{"compound": "diffusion of the pair of substitutional Mn and a vacancy on Al sites along the (211) twin boundary in θ-CuAl2", "method": "RPBE", "remark": "not checked against measurements; may depend on the cell's width; a lower path may exist", "diffusion barrier along [01-1] [eV]": 0.74, "E_m (in-plane, ⊥ [01-1]) [eV]": 0.74, "migration barrier along the easiest direction, referenced to bulk [eV]": -0.02, "migration barrier in the easiest direction minus the bulk's, plus the segregation energy [eV]": -0.58}
{"compound": "TiF3-NH2 + H3PO4 reaction in water (Ti–N cleavage, cluster model of an oxidized Ti nitride surface)", "system": "1 M etchant, 3 more waters treated explicitly, bond from the metal to the incoming group forms first", "method": "ωB97M-V/C-PCM//B3LYP-D4", "remark": "this method missed its lab check; includes the metal's uptake of water; the metal may hold too few waters", "Gibbs free energy of the reactant complex relative to the separated reactants at 25 °C [kJ mol⁻¹]": -111.7, "activation free energy from the separated reactants to the first transition state (Ti–O bond formation) at 25 °C [kJ mol⁻¹]": -70.6, "ΔG(INT1) at 25 °C relative to separated reactants (scissile bond intact, incoming non-water ligand coordinated to the metal) [kJ mol⁻¹]": -89.9, "free energy of the hydrogen-transfer transition state TS2 with respect to the isolated reactants at 25 °C [kJ mol⁻¹]": -71.5, "ΔG(separated reactants → Int2) at 25 °C, with the bond still intact and a new ligand other than water on the metal [kJ mol⁻¹]": -125.1, "Gibbs energy ΔG at 25 °C of transition state 3 (titanium–nitrogen bond cleavage accompanied by hydrogen transfer) referenced to infinitely separated reactants [kJ mol⁻¹]": -78.7}